First-principles data

| Compound | Symmetry | Case | Theory | Remark | Result |
|---|---|---|---|---|---|
| Rh(C2H4)2(acac)* on Rh(111) | - | acac: acetylacetonate | rev-vdW-DF2 | - | shortest bond from adsorbate Rh to surface Rh 2.96 Å; shortest bond from adsorbate C to surface Rh 2.15 Å; shortest bond from adsorbate O to surface Rh 2.10 Å; longest Rh-C bond length within the adsorbate 2.15 Å; longest C-C bond length within the adsorbate 1.52 Å; longest Rh-O bond length within the adsorbate 2.11 Å |
| dissociation of gaseous RuFCl⁺ into RuCl and F⁺ | - | - | ωB97M-V//ωB97X-D3(BJ) | not checked against measurements | dissociation energy at 0 K 12.05 eV |
| non-crystalline InGaZnO4 | - | Zn atom (neighbours O at 1.92, 1.98 and 2.14 Å; H at 1.64 Å; nearest metal Zn at 2.72 Å; 1.64 Å from the defect) at an O vacancy holding one H (charge -1; as H on metal; the missing O was bonded to 2 In, 1 Ga and 1 Zn; nearest metals In at 1.6 Å, In at 2.0 Å, Zn at 2.2 Å, Ga at 3.3 Å and Ga at 3.4 Å) | LAK ΔSCF on r2SCAN geometries | not checked against measurements; a learned potential made the glass; metals trap two of the electrons, and in HSE06 such forms are almost never as stable as charge +1; without the cell's charged background, about 0.2 eV higher per unit of positive charge | core-level Zn 2p binding-energy shift (relative to its element's mean in the defect-free film) 0.13 eV |
| gas-phase ion-pair formation e⁻ + RhMeF2 → RhMeF⁺ + F⁻ + e⁻ | - | - | ωB97M-V//ωB97X-D3(BJ) | not checked against measurements | thermochemical threshold energy at 0 K 9.56 eV |
| (001)-oriented tetragonal SrTiO3 with a clean TiO2-terminated surface | - | etch step F2(g) → F (on 1 O and 1 Ti) + F (on 1 Ti) (F2 breaking its F-F bond), 1.21 nm² cell | rev-vdW-DF2//r2SCAN+rVV10 | not checked against measurements | reaction energy (from the separated reactants to the product) -3.10 eV |
| gas-phase formation of AlHF2 and AlH2F from AlF3 and AlH3 via ligand exchange | - | - | ωB97X-D3(BJ) | - | Al-H distance (new bond in the first product) 1.56 Å; Al-H Mayer bond order (new bond in the first product) 0.97; Hirshfeld charge on the Al in the first product 0.72 e; Al-F distance (new bond in the second product) 1.66 Å; Al-F Mayer bond order (new bond in the second product) 1.08; Hirshfeld charge on the Al in the second product 0.61 e |
| SiHI3 on the Si-terminated (110) surface of Mo3Si | - | - | rev-vdW-DF2 | this method missed its lab check on binding energies | harmonic free energy of adsorption at 10 Pa (200 °C) -0.95 eV; harmonic free energy of adsorption at 10 Pa (300 °C) -0.68 eV; harmonic free energy of adsorption at 10 Pa (400 °C) -0.42 eV |
| Cu(111) slab, initially bare, with Br surface coverage of 9.1 atoms per square nanometre | - | removal of one surface atom as CuBr(g), 0.66 nm² cell | RPBE//r2SCAN+rVV10 | not checked against measurements; a rebuilt layer, which a real surface needn't reach; an upper bound | removal energy (at the easiest site found, with any ligands taken from the surface) 0.77 eV |
| SiGe (F-43m) at 6.25% Al occupancy of the Ge site (1.5×10²¹ Al atoms per cm³) | - | ordered alloy, periodic array of neutral dopants, at the undoped r2SCAN lattice, no spin-orbit coupling | r2SCAN | not checked against measurements | Fermi level below the valence band edge 0.414 eV; Fermi level below the conduction band edge 1.115 eV |
| OH⁻-induced splitting of WO2(OH)-OWO2OH (WO3 model cluster) at its W–O bond under aqueous conditions | - | no further explicit waters, etchant at 1 mol/L, hydrolysis | r2SCAN-D4/SMD//B3LYP-D4 | this method missed its lab check; the metal has fewer neighbors than in many solids, so may react far more easily than its film; the metal may hold too few waters; with so few waters the separated reactants lie too high, so the etchant seems too reactive; ωB97M-V's barriers on metals are below measured ones; forms with a further bridge, which can be much lower, were left out | Gibbs energy barrier at 25 °C (largest rise from the reactants or any minimum reached first) 18.4 kJ/mol; log10 of the Eyring rate per bond in s⁻¹ (25 °C, 1 mol/L of etchant) 9.6 |
| freestanding ZrO2 membrane with (011) faces and 8 cation layers, derived from the polar oIII polymorph (Pca2_1) | - | polar axis c, with 2 × (O replaced by 2 F) on each face per 38 Å² cell | r2SCAN+rVV10 | not checked against measurements; it may have no barrier to the lower form; only metastable; the k-mesh can miss a band edge | electron affinity (from the bulk band edge, polarization's positive face) 4.42 eV; electron affinity (from the bulk band edge, polarization's negative face) 5.88 eV |
| gas-phase reaction Ca(NEt2)2 → Ca(NEt2) + NEt2 | - | - | CCSD(T)//PBE0-D3(BJ) | not checked against measurements | bond dissociation enthalpy at 298 K 290.1 kJ/mol |
| Ir(EtCp)(chd) adsorbed on Ir(211) | - | chd: 1,3-cyclohexadiene | detailed balance with unit sticking on optB88-vdW//rev-vdW-DF2 | the same calculation in rev-vdW-DF2 missed its lab check on binding energies | log10 of the desorption rate constant in s⁻¹ (200 °C) -32.5; log10 of the desorption rate constant in s⁻¹ (300 °C) -23.4; log10 of the desorption rate constant in s⁻¹ (400 °C) -17.1 |
| ligand substitution [Ni(H2O)6]²⁺ + S2O3²⁻ ⇄ [Ni(S2O3)(H2O)5]⁰ + H2O in aqueous medium | - | ligand, in any protonation state: thiosulfate | ωB97M-V/SMD//B3LYP-D4 with 12 explicit outer waters | this method missed its lab check; the method's mean absolute error on like measurements is 1.8 log units | log10 of the binding constant at 25 °C 4.7; standard Gibbs energy of reaction at 25 °C -27.1 kJ/mol |
| glassy Al2O3 | - | one H2O molecule | transition-state theory on r2SCAN+rVV10 | not checked against measurements; a learned potential made the glass; for the intact gas, which may also react with the glass; may be too low, as a cell with no path isn't counted; uncertain by an order of magnitude or more; a real film may be far more permeable; in some cells the gas reacts beyond the saddle, or a lower path may be missing | log10 of the permeability in mol/(m s Pa) (dilute gas, 200 °C, median from one cell) -38.6; log10 of the permeability in mol/(m s Pa) (dilute gas, 400 °C, median from one cell) -32.0 |
| amorphous TiO2 surface with an OH density of 4.1 nm⁻² | - | reaction HfCp(NMe2)3 → Hf(C5H5)(NMe2)2* + NMe2* (HfCp(NMe2)3 = (cyclopentadienyl)tris(dimethylamido)hafnium), 1.46 nm² cell, gas at 10 Pa | transition-state theory on HSE06-D3(BJ)//r2SCAN+rVV10 | r2SCAN+rVV10 missed its lab check on sticking probabilities; a higher saddle may lie on the way; one patch of a glass that a learned potential made; the adsorbed molecule has a nearly broken bond; with estimated vibrations | log10 of the rate constant of the reaction from the adsorbed state in s⁻¹ (250 °C) 11.9 |
| diffusion of the Al interstitial or interstitialcy along the Σ5 (001) twist grain boundary in diamond-cubic Si | - | charge +1 | PBEsol | not checked against measurements; no finite-size charge correction; not relaxed in its magnetic state | migration barrier in the easiest direction minus the bulk's 0.13 eV |
| tungsten disilicide | I4/mmm, no. 139 | C11b structure, in tension along [001], other stresses relaxed | r2SCAN | - | true tensile stress (at 1% tensile strain) 5.30 GPa; true tensile stress (at 2.5% tensile strain) 12.4 GPa; true tensile stress (at 5% tensile strain) 22.0 GPa; true tensile stress (at 7.5% tensile strain) 29.2 GPa |
| gas-phase dissociative electron attachment e⁻ + HfCl2(NEt2) → HfCl(NEt2) + Cl⁻ | - | - | B2GP-PLYP-D3(BJ)//ωB97X-D3(BJ) | not checked against measurements; the spin-orbit correction may lower a closed shell slightly too much | thermochemical threshold energy at 0 K 1.68 eV |
| beta-silicon nitride | P6_3/m, no. 176 | Fe interstitial, charge +2, spin 2, about Ci symmetry, nucleus: N with 3 Si at 1.76 to 1.78 Å and 1 Fe at 2.38 Å, 2.38 Å from the atom with the most spin, mean of 6 alike | HSE06 | - | net p spin on the atom (in its PAW sphere) 0.023 electrons |
| Zn_Ni in NiSi(010) (Ni/Si-terminated, site depth 1.6 Å) | - | axes b < a < c | RPBE on rescaled rev-vdW-DF2 geometries | the same calculation in rev-vdW-DF2 missed its lab check on pure metals; metastable, as a structure with a displaced host atom lies lower | substitution energy (Zn taken from solid Zn, Ni returned to ferromagnetic solid Ni) 1.83 eV; segregation energy (from the like site 5.0 Å deep, negative if this site is favored) -0.21 eV |
| AlTiN2 | I4_1/amd, no. 141 | Na at the Al position, an ordered alloy | r2SCAN | not checked against measurements | solution energy (against bulk Na and bulk Al) 1.34 eV |
| periclase (magnesium oxide) | - | Mg-site vacancy, charge +1, spin 3/2, about C2v symmetry, nucleus: O with 5 Mg at 2.12 to 2.23 Å, with the most spin, mean of 2 alike | HSE06 | HSE06, which gave the structure, may spread the hole too far | isotropic ¹⁷O hyperfine coupling a -15.2 MHz; axial ¹⁷O hyperfine coupling b (A∥ = a + 2b) -38.2 MHz; quadrupole coupling eQVzz/h of ¹⁷O -14.4 MHz; field-gradient asymmetry η 0.02; net spin on the atom (in its Voronoi cell) 0.775 electrons; net s spin on the atom (in its PAW sphere) 0.012 electrons |
| non-crystalline Ga2O3 | - | Ga atom (bonded to 4 O; 3.50 Å from the defect) at interstitial H (charge -1; as H on metal; nearest metals Ga at 1.5 Å, Ga at 2.9 Å, Ga at 2.9 Å, Ga at 3.0 Å and Ga at 3.3 Å) | LAK on r2SCAN geometries | such values missed their lab check; a learned potential made the glass; usually not the lowest form at this charge; the sign means little, as η is near 1 | quadrupole coupling C_Q of ⁷¹Ga 13.1 MHz |